Computed values

[PBE] tetragonal PtBi₂ [#139], (100) facet, 6.8 Å slab: work function = 4.35 eV
[r2SCAN] trigonal AgInAsCl [#156]: formation energy = -0.48 eV/atom